DFT results

- InAlS3 (P63/mmc): PET-OMAD-S (machine-learned potential) volume 20.4 Å³ per atom
- Al3As2Sb (Imm2, No. 44), sheared by +3.38% between the [100] and [001] axes: LDA (remark: doubtful) electron effective mass 0.33 electron masses
- TiFeO3 (R3c, No. 161), under biaxial strain of +1.5% in the (0001) plane: GGA-PBEsol largest spin moment on one atom 3.607 μB, energy relative to the unstrained cell 4.419 meV/atom, mean in-plane stress, positive in tension 4.826 GPa; vs experiment: unstrained TiFeO3 (ilmenite, R-3): ordered moment = 4 μB (for Fe)
- TiNiGe (Pnma, No. 62): MACE-MPA-0 (machine-learned potential) volume 14.1 Å³ per atom